We ran ωB97M-V//r2SCAN+rVV10 on the etch reaction CaF2(s) + 2 Hhfac(g) → Ca(hfac)2(g) + 2 HF(g) of bulk CaF2 in Fm-3m (remark: only r2SCAN+rVV10 has a lab check's verdict) and found that its overall reaction energy per atom removed is 2.80 eV. We ran LAK on r2SCAN geometries on an O atom (bonded to 2 In and 2 Zn; 3.55 Å from the defect) at an O vacancy holding one H (charge +1; as H on metal; the missing O was bonded to 1 In and 2 Zn; nearest metals Zn at 1.9 Å, In at 2.0 Å, Zn at 2.0 Å, In at 3.2 Å and Zn at 3.3 Å) in amorphous In-Zn oxide (In:Zn = 1:2) (remark: such values missed their lab check; a learned potential made the glass) and found that its ¹⁷O QCC (C_Q) is 4.97 MHz. When W at the Σ11 (113) symmetric tilt grain boundary about [1-10] in bcc Mo (solute replacing Mo at 3.1 Å from the GB plane, coverage of 1 atom per 0.99 nm²) is calculated with DFT (r2SCAN) (remark: this method missed its lab check), the energy change on moving the solute from a substitutional site in bulk Mo to the segregation site is 0.01 eV. When wurtzite Zn0.833Ca0.167O, 180° domain wall, (10-10) wall plane (zigzag-type IDB*, one random solid-solution snapshot, N = 216 sites) is calculated with PBEsol on r2SCAN+rVV10 geometries (remark: not checked against measurements), the domain wall energy is 129 mJ/m². When P substitutional at the S site of freestanding single-layer 1T-HfS2 is calculated with rev-vdW-DF2 (remark: a carrier spreads over the cell; a lower bound, as the guest's own compounds aren't counted; not checked against measurements), the neutral-defect formation energy (hafnium-rich, P from black phosphorus) is 0.52 eV and the neutral-defect formation energy (sulfur-rich, P from black phosphorus) is 2.88 eV. When the gas-phase dissociative electron attachment e⁻ + HfF4(PMe3) → HfF4⁻ + PMe3 is calculated with B2GP-PLYP-D3(BJ)//ωB97X-D3(BJ) (remark: not checked against measurements), the thermochemical onset at 0 K is 0.62 eV. We ran r2SCAN+rVV10 on a single Mo adatom on Cu(100) with Si in a quarter of its top layer (remark: this method missed its lab check on metal adatoms; functionals disagree on its spin; the added element's arrangement is assumed; one such structure, met by chance) and found that its E_ads relative to the isolated atom, incorporated or surface-restructured configuration is -3.716 eV. When an In atom (bonded to 6 O at 2.04 to 2.44 Å) in amorphous InGaZnO4 (defect-free, quenched sample 7) is calculated with HSE06 on r2SCAN geometries (remark: such values missed their lab check, which had only other elements; a learned potential made the glass), the ¹¹⁵In quadrupolar coupling constant C_Q is 212 MHz. When cleavage of chlorine from surface-bound AlHCl2, with AlHCl and Cl both staying adsorbed, on θ-CuAl2(001) terminated by aluminum is calculated with rev-vdW-DF2 (remark: this method puts whole depositions too far uphill), the reaction energy relative to isolated adsorbed species, without coadsorbate interactions is 0.06 eV. We ran DFT (PBEsol) on Ca1 Cu2 Si2 in I4/mmm, No. 139 (remark: not checked against measurements) and found that its Sharvin conductance per unit area through the (001) plane is 0.699 ×10¹⁵ S/m², its Sharvin conductance per unit area through the (100) plane is 0.569 ×10¹⁵ S/m², its Sharvin conductance per unit area through the (110) plane is 0.565 ×10¹⁵ S/m², its Sharvin conductance per unit area through the (101) plane is 0.602 ×10¹⁵ S/m², its Sharvin conductance per unit area through the (111) plane is 0.580 ×10¹⁵ S/m² and its ballistic conductance per area, mean over all planes is 0.623 ×10¹⁵ S/m². When gaseous Ta(O)H⁻ (doublet, anion of: hydridooxotantalum) is calculated with ωB97X-D3(BJ), the zero-point energy E_ZP is 0.188 eV. We ran DFT (PBEsol) on wurtzite AlN alloyed with Lu at 8.33% of the cation sites (0% biaxially strained (0001) film, disorder represented by a single Al44Lu4N48 SQS, concerted polarization flip through the flat-layered hexagonal structure) (remark: not checked against measurements) and found that its polarization switching barrier is 362.0 meV per formula unit, its ΔE between final and initial polarization states, E_final − E_initial, with dopants kept on their original sites is 0.2 meV per formula unit and its ½ΔP on switching, c-axis component is 127.1 μC cm⁻². We ran HISS on hydrogen-occupied oxygen vacancy (one H) in a-In-Sn-Zn-O, metal atomic ratio In:Sn:Zn = 3:1:2 (mean value over the sites) (remark: a learned potential made the glass; not checked against measurements; leaves out levels buried in the valence band, so may be too shallow; some of its traps are shallow in r2SCAN, and may ionise in a larger cell) and found that its E_d − E_C (filled KS defect level), q = -1 is -0.96 eV. When substitutional Ti on the Mo site in freestanding 2H-MoS2 monolayer is calculated with dielectric-dependent range-separated hybrid r2SCAN (remark: such values missed their lab check), the trap level E_t − E_v (2−/−) is 2.16 eV, the trap depth E_c − E_t (2−/−) is 0.59 eV and the position of the -1/-2 defect transition level relative to E_vac is -4.50 eV. We ran DD-PBE0 on amorphous indium gallium zinc oxide (In:Ga:Zn = 3:2:1 in atomic ratio) with interstitial hydrogen (remark: a learned potential made the glass; not checked against measurements; only 14 of 32 sites gave a value; in r2SCAN it would probably ionise first at some sites; a larger cell would probably lower r2SCAN's barrier at some sites) and found that its inter-site standard deviation of the lowest single-step barrier, metal-bound H to hydroxyl, charge -1 is 0.29 eV. When the reaction C4H9S* + H2 → BuSH + H* at a full inhibitor layer of butanethiol (bound by BuSH + OH* → C4H9S* + H2O; 5.6 per nm²) on native copper oxide modeled as Cu2O(100) with 5.6 bridging OH nm⁻² (at a gas pressure of 10 Pa, in a 1.43 nm² simulation cell) is calculated with transition-state theory on rev-vdW-DF2//r2SCAN+rVV10 (remark: r2SCAN+rVV10 missed its lab check on layers' densities and losses; a higher saddle may lie on the way), the log10 of net reaction events per site per second at 150 °C, disregarding competing reactions is -17.3, the log10 of net reaction events per site per second at 250 °C, disregarding competing reactions is -13.4, the log10 of net reaction events per site per second at 350 °C, disregarding competing reactions is -10.7 and the log10 of net reaction events per site per second at 450 °C, disregarding competing reactions is -8.8. When HCN adsorbed on Mo/N-terminated β-Mo2N(001) is calculated with RPBE//rev-vdW-DF2 (remark: the same calculation in rev-vdW-DF2 missed its lab check), the energy of adsorption (negative = exothermic) is -1.51 eV and the formation energy taking CH4(g), NH3(g) and H2(g) as reference states is 1.69 eV. We ran LAK on r2SCAN geometries on an In atom (neighbours O at 2.15, 2.18, 2.18, 2.18, 2.27 and 2.42 Å; nearest metal Zn at 3.14 Å; 2.69 Å from the defect) at interstitial H (charge +1; as a hydroxyl; nearest metals Zn at 2.5 Å, Zn at 2.7 Å, In at 2.7 Å, Zn at 2.7 Å and Ga at 2.8 Å) in a-In–Ga–Zn–O with cation ratio In:Ga:Zn = 1:3:6 (remark: such values missed their lab check, which had only other elements; a learned potential made the glass; includes a lasting rearrangement of the glass) and found that its ¹¹⁵In quadrupolar coupling constant C_Q is 210 MHz and its electric field gradient asymmetry parameter is 0.65. We ran optB88-vdW//rev-vdW-DF2 on scission of surface-bound Al(CH3)F into surface-bound AlF and CH3 on the Al/Co termination of CoAl(110) (remark: this method puts whole depositions too far uphill) and found that its reaction energy relative to isolated adsorbed species, without coadsorbate interactions is -0.14 eV. When the aqueous reaction in which H2O2 combined with NH3 oxidizes the silicon–silicon bond of SiH2(SiH3)-SiH3 (a molecular model of silicon) (3 further explicit waters, etchant at 1 mol/L, its parts already together, an alternative to the lowest path found, one-step oxidation) is calculated with PBE0-D3(BJ)/SMD//B3LYP-D4 (remark: this method missed its lab check), the maximum Gibbs energy rise from the reactants or any minimum to a later transition state at 25 °C is 80.0 kJ mol⁻¹. When the gas-phase reaction Ga(NEt2)3 + HF → GaF(NEt2)2 + HNEt2 is calculated with r2SCAN-D4//PBE0-D3(BJ) (remark: not checked against measurements), the enthalpy change of the reaction at 298 K is -68.4 kJ mol⁻¹. We ran DFT (r2SCAN) on the fcc Ir(111) / 4 atomic planes of CsCl-type RuAl(110) / fcc Ir(111) junction (listed from the bottom up, matched at 15:8:15 surface cells, strained by up to 2.2%, close-packed rows parallel, the two leads twinned) (remark: an idealized interface) and found that its lower Ir/RuAl interfacial interlayer spacing is 2.22 Å, its closest Ir-Al approach between the lower Ir and the RuAl is 2.60 Å and its closest Ir-Ru approach between the lower Ir and the RuAl is 2.58 Å. We ran transition-state theory on rev-vdW-DF2//r2SCAN+rVV10 on the reaction Ru(CO)3(tmm·H)* + H2 → RuH(CO)3(tmm·H)* + H* (with that H on an atom that held the fragment) on β-Si3N4(0001) with 6.0 OH and 6.0 NH per nm², carrying the product of O-H* + Ru(tmm)(CO)3 → O-Ru(CO)3(tmm·H)* (at a gas pressure of 10 Pa, in a 1.50 nm² simulation cell) (remark: not checked against measurements; the slab has a lower form; with estimated vibrations) and found that its log10 of the surface reaction rate constant relative to the adsorbed state, k in s⁻¹, T = 250 °C is 5.7. When a silicon interstitial (Si_i) in rutile tin dioxide in P42/mnm, No. 136 is calculated with DFT (r2SCAN) (remark: a lower state may be missing; the spin is unsure), the unpaired-spin count for q = +4 is 0.0, the unpaired-spin count for q = +3 is 1 and the m_loc(Si), q = +3, PAW-sphere projection is 0.00 μB.